DFT results

* Ir2Ni4In2BC in I4/mmm: MACE-MPA-0 (machine-learned potential) ΔEf -0.12 eV/atom
* Ga3AlSbAs3 in P3m1: r2SCAN meta-GGA ΔEf -0.41 eV/atom
* CaCdMgSi2 in I-4m2: HSE06 hybrid DFT ΔEf -0.25 eV/atom
* SrNiSeO6 in P312: HSE06 hybrid DFT ΔEf -1.30 eV/atom
* Mg3ZnS4 in P4/mmm: DFT (PBEsol) ΔEf -1.25 eV/atom
* NbRuCu in I4mm: PET-MAD-S 1.6 (machine-learned potential) ΔEf -0.12 eV/atom
* Zr3MoS4Se2Te2 in P1: rVV10 (remark: doubtful: it relaxed to a cell whose proportions differ from the given one's by over 8%) ΔEf -1.04 eV/atom
* Cs2HgPbCl6 in Fm-3m: DFT (PBEsol) ΔEf -1.41 eV/atom
* titania (TiO2) in Pnma: r2SCAN+D3(BJ)-ATM ΔEf -3.29 eV/atom; vs experimental value: TiO2 (phase not stated): formation enthalpy -944.7 kJ/mol (298 K)
* K2PdPt2Te4 in Fmmm: HSE06 hybrid DFT ΔEf -0.78 eV/atom
* InTi2Mo in P4/mmm: DFT (PBEsol) ΔEf -0.28 eV/atom
* CaAu2As2 in I4/mmm: r2SCAN+SOC (remark: doubtful: it includes the strain energy of another functional's geometry) ΔEf -0.42 eV/atom
* CaLi4P2 in R-3m: r2SCAN+SOC ΔEf -0.97 eV/atom
* ZrTaHf2 in Fm-3m: TM ΔEf 0.18 eV/atom
* Sc2HfAlC in P4/mmm: MS1 ΔEf -0.59 eV/atom
* NaPS2 in R3m: HSE06 hybrid DFT ΔEf -0.32 eV/atom